## 2H-WS2, Na substitutional on W, under the most favourable growth conditions for the dopant, Δμ_Na = -1.89 eV and Δμ_W = -2.49 eV relative to the elemental phases
r²SCAN+rVV10 with HSE06 band edges results
remark: the defect may not keep this charge in a larger cell; an unsure finite-size correction; not checked against measurements
defect formation energy ΔH_D,q (q = -4, E_F = E_V): 9.22 eV

## rhombohedral BaTiO3, Sr substitutional on Ti, under the most favourable growth conditions for the dopant, Δμ_Sr = -5.06 eV and Δμ_Ti = -8.9 eV relative to the elemental phases
r²SCAN with HSE06 band edges results
remark: not checked against measurements
defect formation energy ΔH_D,q (q = -2, E_F = E_V): 5.16 eV
ΔH_f (E_F = E_VBM + E_g/2): 1.20 eV

## α-AlF3 in R-3c, Ta on Al's site, in the growth that favours it most, with chemical potentials relative to the elements of -0.07 eV for Ta and -3.04 eV for Al
r²SCAN with HSE06 band edges results
remark: not checked against measurements
defect formation energy ΔH_D,q (q = +1, E_F = E_V): -4.54 eV
defect formation energy ΔH_D,q (q = 0, E_F = E_V): 2.44 eV
defect formation energy ΔH_D,q (q = -1, E_F = E_V): 11.65 eV
ΔH_f (E_F = E_VBM + E_g/2): 0.71 eV

## beta-MoSi2, W interstitial, best-case growth conditions for incorporation, μ_W = -0.25 eV with the elemental standard state as zero
r²SCAN with HSE06 band edges results
remark: an unsure finite-size correction; a lower state may be missing; not checked against measurements
defect formation energy ΔH_D,q (q = +2, E_F = E_V): 8.83 eV
defect formation energy ΔH_D,q (q = 0, E_F = E_V): 9.33 eV